optB88-vdW run on YNb2Fe2 (space group I4/mmm) finished: density of states within about 0.4 eV of the Fermi energy = 0.780 states/eV per atom
PBEsol run on Ag2FeSnSeS3 (space group Pmn21) (remark: not the ground state) finished: mean atomic volume = 23 Å3/atom
PET-MAD-S 1.6 (machine-learned potential) run on YAgAl (space group P-62m) finished: Voigt–Reuss–Hill shear modulus = 39.68 GPa, VRH Young's modulus = 101.2 GPa, C11 = 120.0 GPa, C12 = 40.71 GPa, C13 = 60.40 GPa, C33 = 110.8 GPa
r2SCAN run on Ge11Si (space group P31m), Li_{i}⁰, 72-atom cell, Ge-rich finished: formation energy = 0.2 eV
HSE06 run on Ba3RuO5 (space group Immm) finished: calculated band gap Eg = 0.0 eV
r2SCAN run on Sc4Sb3Se (space group Cmmm), Sn substituting for Sb (site 1 of 2), 1 in 12 finished: unit cell dimension a = 8.206 Å, b-axis lattice constant = 11.57 Å, lattice constant c = 4.086 Å, mean dopant-site bond length (CN = 6) = 2.910 Å, atomic volume change ΔΩ/Ω0 = 0.175 %
HSEsol run on MgCu3Zn9 (space group P-1), V_{Zn}⁰ (12-fold site), 26-atom cell finished: density of states within about 0.4 eV of the Fermi energy = 0.191 states/eV per atom
r2SCAN run on Cu4Bi4Hf2O8SeS3 (space group Amm2) finished: average distance between S and its 4 nearest neighbours = 2.382 Å
PBEsol run on Zr6NO (space group R32) finished: density of states within about 0.4 eV of the Fermi energy = 0.742 states/eV per atom
PET-MAD-S 1.6 (machine-learned potential) run on NaMg2AlSe4 (space group I-42m) (remark: without LO-TO splitting) finished: maximum zone-center phonon frequency (no LO-TO splitting) = 359 cm-1
r2SCAN run on Y3Ag3Si2Ge (space group P-62m), (10-10) surface plane, 6.0 Å film finished: workfunction = 3.0 eV
LDA run on Ru4IrNiAl4 (space group P4mm), (110) surface, 8.3 Å film finished: workfunction = 5.2 eV